Calculated properties

formula, space group, case, functional, remark, result
PtPdCa2N2, "Pmmm, orthorhombic", -, DFT (LDA), -, calculated band gap 0.0 eV
SnMo3, "P4/mmm, tetragonal", same cell size and shape as Ta3Sn, LDA (VWN), -, calculated band gap 0.0 eV
Zn2Mg2STe3, "Pmm2, orthorhombic", +3% strain applied along the [100] axis, hybrid DFT (HSE06), -, calculated smallest direct gap 2.187 eV
LaSrAsS, "R3m, rhombohedral", under +1.8% shear between [11-20] and [0001], DFT-PBEsol, doubtful, static permittivity 23
ScSbO4, Cmmm, -, DFT-PBEsol, -, bulk modulus 186 GPa
Ni3AuIn8, Pm-3m, -, PET-OMAD-S (machine-learned potential), -, shear modulus (Hill average) 33.25 GPa; Young's modulus (Hill average) 88.49 GPa; highest zone-centre vibration of the computed cell 194.2 cm⁻¹; energy of mixing from AuIn2 and NiIn2 in the Fm-3m structure 2.969 meV/atom; Poisson's ratio (Hill average) 0.331; longitudinal speed of sound in a polycrystal 3.850 km/s
MnGeO3, "Pmma, orthorhombic", -, hybrid DFT (HSE06), not the ground state; doubtful, calculated band gap 0.8 eV
In2GaTe2Se, P-3m1, -1.5% biaxial strain in the (11-20) plane, DFT (r2SCAN), doubtful, density of states within about 0.2 eV of the Fermi level 0.390 states/eV per atom
SnSrSeO6, "P312, trigonal", -, r²SCAN+D3(BJ), doubtful, hole mass (harmonic mean over directions) 4.617 m_e
Ga2NAs, "P3m1, trigonal", -, SCAN, -, density of states within about 0.2 eV of the Fermi level 0.120 states/eV per atom
VTi3C4, I4/mmm, -, PET-MAD-S 1.6 (machine-learned potential), -, shear modulus (Hill average) 168.4 GPa; Young's modulus (Hill average) 411.2 GPa; elastic constant C11 523.3 GPa; elastic constant C12 109.4 GPa; elastic constant C13 106.4 GPa; elastic constant C33 520.9 GPa
SnCdZnMgSe4, "I-4, tetragonal", -, DFT (r2SCAN), -, hole mass (harmonic mean over directions) 1.061 m_e